HfF4 in amorphous form, reaction Hf(NMe2)3* + F* + HNMe2(g) → Hf(NMe2)4* + HF(g) at a top Hf atom (originally bonded to 6 F), cell area 1.39 nm²
functional: RPBE//r2SCAN+rVV10
remark: not checked against measurements; a state may be metastable; one site of one small amorphous model
reaction energy of the ligand's uptake: 0.78 eV

α-cristobalite SiO2(101) surface with a single-silanol density of 4.9 nm⁻², reaction O-WCl4* + N2H4 → O-WCl3(NHNH2)* + HCl (co-reactant's ligand exchange; following O-H* + WCl5 → O-WCl4* + HCl; the grafted W is bonded to one O and one OH of the surface), surface supercell of 1.63 nm²
functional: rev-vdW-DF2//r2SCAN+rVV10
remark: r2SCAN+rVV10 missed its lab check on barriers; other bonds change too; the saddle may be that of another motion
energy barrier of the reverse surface reaction, from adsorbed products: 0.25 eV
energetic span δE, max(Ej − Ei) with state j after state i, desorption included: 1.68 eV

Si solute at the CSL-matched Rh(111)‖Ti(0001) interface, most stable site, solute coverage 1 per 1.00 nm², surface-cell ratio 16:13, rotation angle 13.9°, Ti strain 1.6% and 1.6%
functional: r²SCAN
remark: an idealized interface, with no sites tried inside the Ti; a lower structure may exist
r_min(Si–Rh) measured from the solute: 2.58 Å
Si solute charge from Bader analysis: 0.59 e
on-site moment of the Si solute by Hirshfeld population analysis: 0.00 Bohr magnetons
V_Voronoi of the Si solute: 13.6 Å^3

amorphous MgSiO3, reaction Mg-O + H2 → Mg-H + H-O of one molecule with one Mg-O bond, at one 1.99 Å bond picked as typical, with the attacked Mg bonded to 5 O, and the leaving O to 1 Si and 2 Mg at angles of 121° and 145° to the bond
functional: PBE0-D3(BJ) on r2SCAN+rVV10 geometries
remark: not checked against measurements; a learned potential made the glass; the search is unsure in glasses with a metal
E(pre-reaction complex) − E(empty glass) − E(free molecule): 0.15 eV

substitutional Sb at the Ge dangling-bond position (2 Ge + 1 O back bonds) near GeO2/Ge(001), in the germanium, 0.8 Å away from interface 1
functional: HSE06
remark: one site in one model; shallow levels aren't counted
stable charge state throughout the Ge band gap: 0.00 e

OH-terminated m-ZrO2(-111) (4.5 bridging OH nm⁻²), C atom (bonded to 3 H and C; one of 3 alike) of intact adsorbed NEt3, areal coverage of 0.75 per square nanometer
functional: r2SCAN ΔSCF on r2SCAN+rVV10 geometries
remark: its lab check passed, but had no case like this
BE(C 1s) relative to E_vac of the surface prior to adsorption (single-line experimental calibration): 290.01 eV

cyclo[CCCH2CH2CHCHCH2CH2](ads) + O(ads) → cyclo[CCCH2CH2CCHCH2CH2](ads) + OH(ads) on Ir(100)
functional: harmonic transition-state theory on r2SCAN+rVV10//rev-vdW-DF2
remark: the same calculation in rev-vdW-DF2 missed its lab check on barriers
log10 of the forward rate constant in site⁻¹ s⁻¹ at 200 °C and unit coverages: 2.2
log10 of the forward rate constant in site⁻¹ s⁻¹ at 300 °C and unit coverages: 4.1
log10 of the forward rate constant in site⁻¹ s⁻¹ at 400 °C and unit coverages: 5.4
log10 of the reverse rate constant in s⁻¹ at 300 °C, per site at unit coverages: -1.3

β-Si3N4(0001) carrying 6.0 F nm⁻² and 6.0 NH nm⁻², C atom (in C11H13Hf; bonded to H, 2 C and Hf; one of 10 alike) of reacted HfCp2Me2 (split into C11H13FHf (with F from the slab, with no bond to the surface) and CH3 (on Si)), areal coverage of 0.67 per square nanometer
functional: HSE06 ΔSCF on r2SCAN+rVV10 geometries
remark: its lab check passed, but had no case like this; other products may be lower
BE(C 1s) relative to E_vac of the surface prior to adsorption (single-line experimental calibration): 290.08 eV

corundum (Al2O3), lanthanum-yttrium pair (La_Al–Y_Al), charge state +1, total spin 1/2, approximate point group C1
functional: r2SCAN on HSE06 geometries
sum of Al atomic spin populations: -0.01 electrons
sum of La atomic spin populations: 0.04 electrons
sum of O atomic spin populations: 0.98 electrons
sum of Y atomic spin populations: -0.01 electrons

(2×1)-reconstructed Ge(100) surface with each dimer atom capped by a single H, band of the rock of CH3 bonded to C (mixed with the skeletal bend at N bonded to two C and Hf; skeletal bend at Hf bonded to Ge and three N; the 3rd highest in wavenumber of 3 such; 2 modes per cell) at the reacting site after the step Ge-H* + Hf(NEtMe)4 → Ge-Hf(NEtMe)3* + HNEtMe, simulation cell of 1.3 nm²
functional: r2SCAN+rVV10
remark: the product may have lower forms
band composition (share of the assigned motion): 38 %

monoclinic HfO2 (P2_1/c), indium-zirconium pair (In_Hf–Zr_Hf), charge +1, spin 1, about C1 symmetry, nucleus: O with 2 Hf at 2.07 to 2.11 Å and 1 O at 2.32 Å, 2.98 Å from the atom with the most spin
functional: HSE06
isotropic ¹⁷O hyperfine constant A_iso: -24.4 MHz
anisotropic ¹⁷O hyperfine coupling constant b (A∥ = a + 2b): -47.9 MHz
¹⁷O NQCC: -11.4 MHz
asymmetry parameter of the electric-field-gradient (EFG) tensor: 0.30
Voronoi spin population of the atom: 0.615 electrons
s-projected spin magnetization within the atom's PAW sphere: 0.010 electrons

cubic titanium nitride TiN (Fm-3m), sheared along [1-10] on (111), cell otherwise free to relax
functional: r²SCAN
remark: past the first instability in r2SCAN
shear component of the Cauchy stress at an imposed shear strain of 21%: 33.6 GPa
shear component of the Cauchy stress at an imposed shear strain of 24.5%: 34.6 GPa
shear component of the Cauchy stress at an imposed shear strain of 28%: 33.9 GPa

hexagonal GaN, substitutional osmium on the gallium site, charge +2, spin 1/2, about Cs symmetry, nucleus: Ga with 4 N at 1.91 to 2.06 Å, 3.17 Å from the atom with the most spin, mean of 2 alike
functional: HSE06
⁶⁹Ga quadrupole coupling constant: 36.8 MHz
asymmetry parameter of the electric-field-gradient (EFG) tensor: 0.25
Voronoi spin population of the atom: 0.012 electrons
s-projected spin magnetization within the atom's PAW sphere: 0.003 electrons
integrated p spin density inside the atomic PAW sphere: 0.009 electrons
d-orbital spin population in the atom's PAW sphere: 0.002 electrons

2H-AlN, carbon-germanium pair (C_N–Ge_Al), charge -1, spin 1/2, about Cs symmetry, nucleus: C with 1 Ge at 1.91 Å and 3 Al at 1.93 to 1.95 Å, part of the defect, 1.91 Å from the atom with the most spin
functional: DD-PBE0 on HSE06 geometries
remark: this charge is never the stable one
Voronoi spin population of the atom: 0.003 electrons

amorphous multicomponent oxide with In, Ga and Zn cations in a mole ratio of 1:3:2, O atom (bonded to 2 Ga and 1 Zn; 3.69 Å from the defect) at an O vacancy (charge +2; the missing O was bonded to 1 In, 2 Ga and 1 Zn; nearest metals In at 2.0 Å, Ga at 2.3 Å, Zn at 2.4 Å, Ga at 2.4 Å and In at 2.7 Å)
functional: LAK on r2SCAN geometries
remark: such values missed their lab check; a learned potential made the glass; includes a lasting rearrangement of the glass
oxygen-17 quadrupolar coupling C_Q: -4.50 MHz

amorphous In-Zn oxide (In:Zn = 5:1), In atom (neighbours O at 2.10, 2.11, 2.20 and 2.21 Å; H at 1.83 Å; nearest metal Zn at 3.18 Å; 1.83 Å from the defect) at two interstitial H from a split H2 (charge 0; as one H on metal and a hydroxyl; the metals nearest to either H are In at 1.8 Å, Zn at 2.3 Å, Zn at 2.4 Å, In at 2.8 Å and In at 2.8 Å)
functional: r²SCAN
remark: not checked against measurements; a learned potential made the glass; with the core hole its sign may differ
ΔEB(In 1s, initial state) with respect to the pristine-film In average: -0.23 eV
initial-state ΔBE(In 1s) vs. the same atom without the defect: -0.33 eV

gas-phase protolysis MnCp2 + HI → MnCpI + CpH
functional: r2SCAN-D4//ωB97X-D3(BJ)
remark: the same calculation in ωB97M-V missed its lab check on transition metals' reaction enthalpies; a ground state's spin is unsure
ΔrH(298 K): -67.3 kJ mol⁻¹

bilayer of H-WSTe (S-W-Te from the bottom) on H-WSTe (Te-W-S from the bottom) in AbA CbC stacking, stacking order: bottom → top, anions: uppercase
functional: LDA
remark: not checked against measurements
VBM energy with the top-side vacuum level set to zero: -3.623 eV
CBM energy referenced to the top-surface vacuum level: -3.407 eV

CH3C(CH3)NCCH3* → CH3C(CH2)NCCH3* + H* step on the (101) face of Al/Cu-terminated θ-CuAl2
functional: RPBE//rev-vdW-DF2
activation energy from the adsorbed reactant: 0.99 eV

freestanding (110)-oriented film of TiO2 in the α-PbO2 structure (Pbcn, 4 cation layers thick), orientation given for a 4.5 × 5.5 × 4.9 Å bulk cell, each surface carrying 2 adsorbed H2O per 35 Å²
functional: one-shot HSE06 on r2SCAN+rVV10 orbitals and geometries
remark: this method missed its lab check; sensitive to the arrangement of H; the k-mesh can miss a band edge
ionization energy from the bulk VBM averaged over both surfaces: 8.50 eV

reaction HCOOH* → HCO* + OH* on Rh(211) precovered with 1.7 hfac per nm², 1.78 nm² cell, hfac: hexafluoroacetylacetonate
functional: r2SCAN+rVV10//rev-vdW-DF2
remark: the same calculation in rev-vdW-DF2 missed its lab check on clean surfaces' barriers; the layer has a lower arrangement that the search missed; the search may have missed a lower arrangement of the layer; the slab's lower magnetic state isn't used; the clean surface's cell may differ in width
ΔETS relative to the clean surface (gas-phase reference for both): 0.01 eV

amorphous multicomponent oxide with In, Ga and Zn cations in a mole ratio of 1:1:4, Zn atom (bonded to 4 O; 2.00 Å from the defect) at an O vacancy (charge +2; the missing O was bonded to 1 In and 3 Zn; nearest metals Zn at 1.8 Å, Zn at 2.0 Å, Zn at 2.2 Å, In at 2.4 Å and Ga at 3.5 Å)
functional: r²SCAN
remark: such values missed their lab check; a learned potential made the glass
C_Q (e²qQ/h) of ⁶⁷Zn: -25.9 MHz
EFG tensor asymmetry: 0.75

amorphous SiBCN with 8% H (modelled as Si28B24N54C8H10), reaction Si-C + CH3OH → Si-OCH3 + H-C of one molecule with one Si-C bond, at one 1.9 Å bond picked as typical, with the attacked Si bonded to 2 N and 2 C, and the leaving C to 2 B and 2 Si at angles of 95°, 115° and 130° to the bond
functional: r2SCAN+rVV10
remark: not checked against measurements; the glass is a bond-switching model; other bonds change too; this glass's gap and easiest reactions may be those of defects
E(pre-reaction complex) − E(empty glass) − E(free molecule): 0.65 eV

Sc adatom on free-standing 1H-WS2 monolayer with a WS_3 vacancy cut from the upper face, one W removed with three of its S neighbours
functional: HSE06+rVV10 on r2SCAN+rVV10 geometries
remark: not checked against measurements; leaving the opening costs more
out-of-plane diffusion barrier across the sheet from the top side, from the landing site: 0.26 eV
bottom-to-top penetration barrier (Eb) from the as-landed adsorbed state: 0.06 eV

hexagonal SiC (P6_3mc), F interstitial at the C-core 90° basal Shockley partial dislocation, 4H polytype, Burgers vector 1/3⟨1-100⟩, line along ⟨11-20⟩, glide plane (0001), core structure: glide set, with the double-period reconstruction, one defect per 12.3 Å of line
functional: r²SCAN
dNN(F) at the dislocation core, q = 0: 1.61 Å
Löwdin charge on F at the dislocation core in charge state 0: -0.44 e
Hirshfeld μ(F), core site, charge state 0: 0.05 Bohr magnetons
separation between the most favourable binding site and the centre of the dislocation core in charge state 0: 0.7 Å
excess Voronoi volume of its most stable site in the clean dislocation core, for charge state 0: 0.9 %

tetragonal rutile SnO2, substitutional gold on the tin site, net spin moment: 0 μB for charge +1, 1 μB for charge 0
functional: HISS
remark: from an extrapolated curve; such barriers missed their lab check, and real ones can be far lower
electron capture barrier Eb (classical, CCD, initial charge state q = +1): 0.03 eV

cubic diamond (C), tin–vacancy pair (Sn_C–v_C), charge +1, spin 1/2, about C2h symmetry, nucleus: Sn with 6 C at 2.09 to 2.10 Å, part of the defect, 2.09 Å from the atom with the most spin
functional: PBEsol on HSE06 geometries
remark: not a gapped ground state in this method
Voronoi spin population of the atom: 0.018 electrons

tin segregated at the Ru(0001)∥N-terminated WC-type TaN(0001) coincidence interface, solute coverage 1 atom per 1.01 nm², 16:13 coincidence cell, 13.9° rotation, TaN strained 2.2% and 2.2%
functional: r²SCAN
remark: this method missed its lab check; an idealized interface, with no sites tried inside the TaN; the fracture surfaces are metastable
ΔW_sep per solute atom (Rice-Wang), solute on the TaN fracture surface, negative for embrittlement: -1.68 eV
W_sep(segregated) − W_sep(clean) per unit area, solute on the TaN fracture surface: -0.27 J/m^2

Ni2Al3 (P-3m1), Ta migration by the vacancy mechanism, on Al's site, paired with a vacancy of Al, rich limits set by the pure elements or spontaneous vacancies, ignoring other compounds
functional: optB86b-vdW on r2SCAN geometries
remark: the same calculation in r2SCAN missed its lab check; diffusion in real samples may be far faster
Q with thermal equilibrium vacancies (Ni-rich limit): 2.52 eV
Q with thermal equilibrium vacancies (Al-rich limit): 3.55 eV

amorphous GeO2 network, reaction Ge-O + HBr → Ge-Br + H-O of one molecule with one Ge-O bond, at a typical Ge–O–Ge linkage of 127°, breaking bond 1.74 Å, target Ge bonded to 4 O, leaving O to 2 Ge
functional: transition-state theory on r2SCAN+rVV10
remark: not checked against measurements; a learned potential made the glass; may be several orders of magnitude too high; rough, as the saddle's unstable mode wasn't resolved; the attacked bond doesn't fully break; a higher saddle may lie on the way; no tunnelling or back reaction
decadic logarithm of the rate coefficient in s⁻¹ for a molecule in the site neighbouring the bond at 25 °C: -9.0
log10(r/s⁻¹) for the per-bond rate r at 25 °C and an equilibrium gas pressure of 1 bar: -9.1

cubic GaAs, sulfur-vacancy pair (S_As–v_Ga), charge -2, C3v symmetry, local vibrational mode: the only one, 2-fold degenerate
functional: r²SCAN
remark: may lie within the host's longitudinal optical band
fractional contribution of the defect's sulfur atom to the kinetic energy of the mode: 0.72
kinetic energy fraction of the mode localised on the largest contributor of the 3 Ga neighbours at 2.38 Å from the defect S: 0.06
kinetic energy fraction of the mode localized on the 2nd largest contributor of the 3 Ga neighbors at 2.38 Å from the defect S: 0.05
fraction of the mode's kinetic energy on a Ga atom 2.38 Å from the defect's S atom (3rd largest fraction among 3 such atoms): 0.05

polar orthorhombic ZrO2 (space group 29) with cation-site Ga at 6.25% and compensating O vacancies on 1.56% of the O sublattice, εxx = εyy = -1% referred to the polar phase's (111) plane, this phase's own lowest-energy orientation, one SQS realization, Zr30Ga2O63
functional: LDA
remark: not checked against measurements; the best-oriented polar phase is strongly distorted
shortest edge length of the pseudo-cubic unit cell: 5.004 Å
length of the middle pseudocubic axis: 5.023 Å
length of the longest pseudocubic cell edge: 5.184 Å